First-principles data

[r²SCAN with semicore states] amorphous 3:1:2 indium-gallium-zinc oxide, O atom (bonded to 1 In, 1 Ga and 2 Zn at 1.83 to 2.42 Å), sample 6, generated by quenching, no defect introduced (remark: such values missed their lab check; a learned potential made the glass; the sign means little, as η is near 1): quadrupole coupling C_Q of ¹⁷O = 3.57 MHz
[transition-state theory on PBEsol] individual W atom on the (100) surface of Mo (remark: the same calculation in r2SCAN+rVV10 missed its lab check on barriers; the prefactor is assumed, and may be tenfold off): rate per path of exchange with a surface atom (25 °C) = 6.8e-14 s⁻¹, rate per path of exchange with a surface atom (100 °C) = 9.5e-09 s⁻¹, rate per path of exchange with a surface atom (250 °C) = 0.0070 s⁻¹, rate per path of exchange with a surface atom (400 °C) = 12 s⁻¹
[r²SCAN+rVV10] a free-standing (100) film of 6 cation layers cut from non-polar orthorhombic (Pbcn) Hf0.5Zr0.5O2, indexed on a 4.9 × 5.7 × 5.2 Å cell, Hf and Zr in alternate planes, at +1.5% biaxial strain, bare (remark: not checked against measurements): surface energy (mean of both faces, relative to the equally strained crystal) = 2.1 J/m², energy relative to the bulk monoclinic (P21/c) phase without strain = 813.8 meV per cation, energy of the equally strained crystal that it was cut from relative to the bulk monoclinic (P21/c) phase without strain = 139.4 meV per cation, magnitude of the difference between its faces' vacuum levels = 0.00 eV
[r²SCAN+rVV10] Zn-Zr co-doped wurtzite GaN with 16.7% Zn and 16.7% Zr on the cation sites, (0001) film, biaxial strain ε = -2%, one Ga₃₂Zn₈Zr₈N₄₈ quasirandom cell, no domain walls: clamped-ion piezoelectric constant e33 = -1.03 C/m², internal-strain part of the piezoelectric constant e33 = 2.25 C/m², clamped-ion elastic constant C33 = 426 GPa